Cu₂WTa [#225] by PET-MAD-S 1.6 (machine-learned potential) (remark: doubtful: the cell is unstable against strain in DFT) → elastic constant C11 106.4 GPa, elastic constant C12 228.6 GPa, elastic constant C44 87.60 GPa
NbCu [P63/mmc] by MACE-MPA-0 (machine-learned potential) → elastic constant C11 114.7 GPa, elastic constant C12 205.8 GPa, elastic constant C13 106.5 GPa, elastic constant C33 145.4 GPa, elastic constant C44 27.74 GPa
ZnCa₂As₂ [#139] by GGA-PBEsol (remark: doubtful: the cell is unstable against strain in DFT) → elastic constant C11 82.71 GPa, elastic constant C12 29.02 GPa, elastic constant C13 6.99 GPa, elastic constant C33 97.78 GPa, elastic constant C44 -6.54 GPa
double perovskite cesium silver indium bromide [#225], at the lattice parameters of Cs₂AgBiBr₆ by GGA-PBEsol → elastic constant C11 10.60 GPa, elastic constant C12 21.48 GPa, elastic constant C44 8.18 GPa
AlCu₂Ag [#187] by PET-OMat-S (machine-learned potential) (remark: doubtful: the cell is unstable against strain in DFT) → elastic constant C11 79.97 GPa, elastic constant C12 104.0 GPa, elastic constant C13 75.13 GPa, elastic constant C33 138.3 GPa, elastic constant C44 31.24 GPa
PbKAs [#194] by PET-OMAD-S (machine-learned potential) (remark: doubtful: the cell is unstable against strain in DFT) → elastic constant C11 26.92 GPa, elastic constant C12 51.62 GPa, elastic constant C13 5.60 GPa, elastic constant C33 15.87 GPa, elastic constant C44 6.02 GPa
PbAlGeH [P3m1] by PET-OMAD-S (machine-learned potential) → elastic constant C11 53.60 GPa, elastic constant C12 91.06 GPa, elastic constant C13 38.10 GPa, elastic constant C33 31.59 GPa, elastic constant C44 17.21 GPa
NbRuN [#129] by GGA-PBEsol (remark: doubtful: the cell is unstable against strain in DFT) → elastic constant C11 169.7 GPa, elastic constant C12 432.8 GPa, elastic constant C13 184.9 GPa, elastic constant C33 300.1 GPa, elastic constant C44 86.31 GPa
Al₃W₂ [#139] by PET-MAD-S 1.6 (machine-learned potential) → elastic constant C11 150.5 GPa, elastic constant C12 190.3 GPa, elastic constant C13 117.4 GPa, elastic constant C33 313.9 GPa, elastic constant C44 101.3 GPa
Al₆WMo [#123] by r²SCAN (remark: doubtful: the cell is unstable against strain in DFT) → elastic constant C11 169.4 GPa, elastic constant C12 189.2 GPa, elastic constant C13 95.57 GPa, elastic constant C33 277.8 GPa, elastic constant C44 98.89 GPa
Ga₂AgTi [#156] by GGA-PBEsol (remark: doubtful: the cell is unstable against strain in DFT) → elastic constant C11 117.7 GPa, elastic constant C12 98.78 GPa, elastic constant C13 62.60 GPa, elastic constant C33 154.9 GPa, elastic constant C44 -57.84 GPa
AlCu₂Pt [#225] by MACE-MPA-0 (machine-learned potential) (remark: doubtful: the cell is unstable against strain in DFT) → elastic constant C11 132.9 GPa, elastic constant C12 171.8 GPa, elastic constant C44 84.02 GPa